DFT results

Within transition-state theory on ωB97M-V//r2SCAN+rVV10, the reaction O-H* + SiMe3Cl → O-SiMe3* + HCl (SiMe3Cl = chlorotrimethylsilane) on methylated amorphous SiO2 (a model of SiOCH), with 2.8 Si-CH3 and 1.4 OH per nm² (1.45 nm² cell, gas at 10 Pa) (remark: not checked against measurements; one patch of a glass that a learned potential made; the slab may have a lower form) is found to have an Arrhenius activation energy for product desorption into the gas phase at 250 °C of 0.25 eV and a log10 k in s⁻¹ for the product desorption step at 250 °C of 12.4.
The reaction O-H* + Ru(EtCp)2 → O-Ru(EtCp)* + EtCpH (Ru(EtCp)2 = bis(ethylcyclopentadienyl)ruthenium) at a full inhibitor layer of aniline (bound by aniline + OH* → C6H6N* + H2O; 4.2 per nm²), less one molecule per cell, on amorphous HfO2 with 6.7 OH per nm² (1.19 nm² cell, gas at 10 Pa) was studied in transition-state theory on r2SCAN+rVV10 (remark: not checked against measurements; one patch of a glass that a learned potential made; with estimated vibrations), where its Arrhenius activation energy for product desorption into the gas phase at 250 °C equals 0.75 eV, its log10 of the pre-exponential of the product desorption step in s⁻¹ at 250 °C equals 18.7 and its log10 k in s⁻¹ for the product desorption step at 250 °C equals 11.5.
The reaction OH* + EtOH → OEt* + H2O (EtOH = ethanol) on β-Si₃N₄(0001) surface terminated with 6.0 OH nm⁻² and 6.0 NH nm⁻² (at a gas pressure of 10 Pa, in a 1.50 nm² simulation cell) was studied in transition-state theory on ωB97M-V//r2SCAN+rVV10 (remark: not checked against measurements; the slab has a lower form), where its Arrhenius activation energy for product desorption into the gas phase at 250 °C equals 0.41 eV and its log10 k in s⁻¹ for the product desorption step at 250 °C equals 12.7.